Crystal & Space group & Case & Theory & Remark & Result & observed \\
\hline
Cu2NiRh & R-3m & - & DFT-PBEsol & - & density of states within about 0.2 eV of the Fermi level 1.167 states/eV per atom; mean Fermi velocity 2.957 10⁵ m/s; spin polarisation near the Fermi level -23.41 %; shear modulus (Hill average) 86.38 GPa; Young's modulus (Hill average) 228.0 GPa; elastic constant C11 359.8 GPa & - \\
(110)-oriented BaCa2Mg surface & P4/mmm & 11.1 Å slab & DFT-PBEsol & - & density of states within about 0.2 eV of the Fermi level 1.431 states/eV per atom & - \\
Ni2CuSb & Fm-3m & (110) surface, 10.4 Å film & DFT-PBEsol & - & density of states within about 0.2 eV of the Fermi level 0.611 states/eV per atom & - \\
Al2Mo2Ti & - & (100) surface slab, with a thickness of about 10 Å, orientation given in the ordered crystal's own axes & DFT-r2SCAN & - & density of states within about 0.2 eV of the Fermi level 0.636 states/eV per atom & - \\
AuNbTi & P4/nmm & - & DFT-r2SCAN & - & density of states within about 0.2 eV of the Fermi level 0.876 states/eV per atom & - \\
IrPtSi2Y & P4/nmm & - & OFR2 & - & density of states within about 0.2 eV of the Fermi level 0.309 states/eV per atom & - \\
(100)-oriented BiTe2Y3 surface & C2/m & 12.3 Å slab & r2SCAN+SOC & - & density of states within about 0.2 eV of the Fermi level 0.516 states/eV per atom & - \\
(100)-oriented CaIn7Pd2 surface & I4/mmm & 9.2 Å slab & r2SCAN+SOC & doubtful & density of states within about 0.2 eV of the Fermi level 0.596 states/eV per atom & - \\
Mn6Co5Ga & Cmmm & (010) surface, 12.0 Å film & DFT-PBEsol & - & density of states within about 0.2 eV of the Fermi level 0.963 states/eV per atom; spin polarisation near the Fermi level 29.63 %; largest spin moment on one atom 3.251 μB & - \\
InNSc2 & - & (10-10) surface slab, slab thickness of about 14 Å, indexed in the ordered cell, In atoms nearest the surface replaced with Al & HISS & - & density of states within about 0.2 eV of the Fermi level 0.470 states/eV per atom & - \\
Sc2CoSi2 & C2/m & (010) surface, 7.8 Å film & MS-B86bl & - & density of states within about 0.2 eV of the Fermi level 0.827 states/eV per atom & - \\
Cu2Ge2Pr & I4/mmm & - & HSEsol & - & density of states within about 0.2 eV of the Fermi level 0.212 states/eV per atom; spin polarisation near the Fermi level -1.91 %; largest spin moment on one atom 2.016 μB & ordered moment 2.53 μB (for Pr) \\
CuHfPd2 & P4/mmm & - & DFT-HSE06 & - & density of states within about 0.2 eV of the Fermi level 0.229 states/eV per atom; mean Fermi velocity 8.597 10⁵ m/s & - \\
(010)-oriented FePdSb4 surface & P2_1/c & 12.7 Å slab & DFT-r2SCAN & doubtful: the cells may differ in a second way, such as a distortion that only some of them made, so their differences needn't come from the stated change & density of states within about 0.2 eV of the Fermi level 0.394 states/eV per atom & - \\
AlFeMn & I4mm & - & DFT (LDA) & - & density of states within about 0.2 eV of the Fermi level 1.125 states/eV per atom; mean Fermi velocity 1.430 10⁵ m/s; largest spin moment on one atom 0.000 μB & - \\
(110)-oriented AgTi4Zn surface & P4/mmm & 4.2 Å slab & DFT-PBEsol & - & density of states within about 0.2 eV of the Fermi level 1.490 states/eV per atom & - \\